| Formula | Symmetry | System | Theory | Remark | Result |
|---|---|---|---|---|---|
| second intermediate in the aqueous cleavage of the Si-O bond of Si(OSiH3)F2-OSiH3 (a cluster model of SiO2) by water (helped by acetic acid) | - | 3 further explicit waters, etchant at 1 mol/L, associative path; at this point: adduct | B3LYP-D4/C-PCM | - | Si–O_LG distance (LG: leaving group) 1.672 angstrom |
| an N dangling bond (backed by three Ga) near the interface of Si3N4 on the polar faces of GaN | - | 0.9 Å into the GaN from interface 2, the N face, (000-1), of GaN against Si3N4, total charge 0, reaction: N-H + H′2 → N-H′ + HH′ | r2SCAN+rVV10 | one path at one site in one model; not checked against measurements | forward activation energy 2.14 eV; barrier height for the reverse reaction 1.42 eV; ΔE = E_final − E_initial 0.72 eV |
| aqueous-phase attack of the H₂PO₄⁻ ion that cleaves the Si–N bond of Si(NH₂)₂F-NHSiH₃ (a cluster representing silicon nitride) | - | 3 further explicit waters, etchant at 1 mol/L, associative path | ωB97M-V/SMD//B3LYP-D4 | this method missed its lab check | Eel(reactant complex) − Eel(separated reactants) -43.6 kJ/mol; electronic energy of the first transition structure (Si–O formation accompanied by H transfer) measured from the reactants at infinite separation -41.1 kJ/mol; electronic energy change from the separated reactants to the first intermediate (adduct) -106.3 kJ/mol; electronic energy of TS2 (H transfer) relative to the separated reactants -63.9 kJ/mol; Eel(INT2, adduct) − Eel(separated reactants) -89.4 kJ/mol |
| a free-standing (011) film of 8 cation layers cut from monoclinic (P21/c) HfO2 | - | at -3% biaxial strain, bare | r2SCAN+rVV10 | not checked against measurements | mean bond length in cation plane 1 from each surface, averaged over both sides 2.051 angstrom; mean bond length in cation plane 2 from each surface, averaged over both sides 2.095 angstrom; mean bond length in cation plane 3 from each surface, averaged over both sides 2.112 angstrom; mean bond length in cation plane 4 from each surface, averaged over both sides 2.109 angstrom |
| gas-phase reaction Sr(mmp)2 → Sr(mmp) + mmp | - | mmp: 1-methoxy-2-methyl-2-propoxo | ωB97M-V//PBE0-D3(BJ) | not checked against measurements | ΔH_diss(298 K) of the bond 443.0 kJ/mol; Gibbs free energy of reaction at 298 K and 1 bar 382 kJ/mol; Gibbs free energy of reaction at 500 K and 1 bar 338 kJ/mol; Gibbs free energy of reaction at 700 K and 1 bar 294 kJ/mol |
| interstitial C near the interface of SiO₂ on the polar faces of 4H-SiC | - | 0.5 Å into the 4H-SiC from interface 1, the Si face, (0001), of 4H-SiC against SiO2, bonded to 2 C + 1 Si at charge +2, bonded to 1 C + 3 Si at charge -2 | HISS | one site in one model; a lower state of another sort isn't counted; the same calculation in HSE06 missed its lab check | defect effective U parameter centered on charge state 0 1.35 eV |
| gas-phase dissociation AcOnBu⁻ (in loosely held pieces) → CH3CH2CH2CHOC(O)CH3 + H⁻ | - | parent molecule: butyl acetate | ωB97M-V//ωB97X-D3(BJ) | not checked against measurements; the ion is at best metastable | D(0 K) 3.12 eV |
| amorphous form of Ga₂O₃ | - | O atom (bonded to 3 Ga; 2.77 Å from the defect) at an O vacancy (charge 0; the missing O was bonded to 3 Ga; nearest metals Ga at 1.4 Å, Ga at 1.6 Å, Ga at 2.1 Å, Ga at 3.0 Å and Ga at 3.4 Å) | r2SCAN | not checked against measurements; a learned potential made the glass; with the core hole its sign may differ | ΔEB(O 1s, initial state) with respect to the pristine-film O average 0.28 eV; initial-state chemical shift of the O 1s XPS binding energy from the same atom's defect-free value 0.38 eV |
| a-Al₂O₃ with a surface OH coverage of 7.2 per nm² | - | reaction MoCl5 → MoCl4* + Cl* at a full inhibitor layer of benzotriazole (bound by benzotriazole + OH* → C6H4N3* + H2O; 3.6 per nm²), less one molecule per cell,, 1.11 nm² cell, gas at 10 Pa | transition-state theory on rev-vdW-DF2//r2SCAN+rVV10 | not checked against measurements; a product has no bond to the surface, and might desorb; an unconfirmed saddle; one patch of a glass that a learned potential made; other bonds change too; the product can fall back, so it assumes a further step that takes 1 s; the slab has a lower form; with estimated vibrations | log10(r_net / s⁻¹) per site at 250 °C, competing reactions neglected 0.6; log10(r_net / s⁻¹) per site at 400 °C, competing reactions neglected -1.5; log10(r_net / s⁻¹) per site at 550 °C, competing reactions neglected -3.8 |
| Cr on Mo's site in free-standing monolayer 2H-MoTe2 | - | - | r2SCAN+rVV10 | such values missed their lab check | double acceptor level (−/2−) above Ev 1.64 eV; double acceptor level (−/2−) below Ec -0.46 eV; (-1/-2) charge transition level relative to the vacuum level -3.44 eV |
| Cu_4 cluster on α-cristobalite SiO₂(101) (4.9 Si-H/nm²) | - | lowest heaped or upright form | r2SCAN+rVV10 | - | shortest Cu-Cu internuclear distance in the cluster 2.22 angstrom; d_min to surface H 1.65 angstrom; total Bader charge of the cluster 0.03 e; Σm_Hirshfeld over the cluster atoms (spin only) 0.0 Bohr magnetons; cluster adhesion energy referenced to the unrelaxed gas-phase cluster in its supported shape (positive means bound) 1.40 eV |
| CNH₂* dissociation into NH₂* and C* on Rh(111) | - | - | optB88-vdW//rev-vdW-DF2 | not checked against measurements | reaction energy for separately adsorbed reactants and products 0.34 eV |
| the reaction Ru(EtCp)* → Ru* + (EtCp)* on Ru(0001) | - | - | optB88-vdW//rev-vdW-DF2 | this method puts whole depositions too far uphill | reaction energy for separately adsorbed reactants and products 0.14 eV |
| YNiAl | P6̄2m | r2SCAN structure | r2SCAN + spin-orbit coupling | - | average Fermi velocity 4.03 ×10⁵ m/s |
| Lu-doped wurtzite AlN with Lu on 25% of cation sites | - | stress-free, one quasi-random Al36Lu12N48 cell | r2SCAN | - | static dielectric constant perpendicular to c at fixed strain 9.01; static dielectric constant parallel to c at constant strain, ε∥^S 11.48 |
| clean Mo(110) | - | ordered monolayer of the amine C4H11N (R-NH2 → RNH2*, R = butyl), 4.77 molecules per nm², 1 per cell | optB88-vdW on rev-vdW-DF2 geometries | this kind of calculation missed its lab check; such changes were mostly too negative; noisy by about 0.05 eV | change in work function after coating (Δφ) -2.64 eV |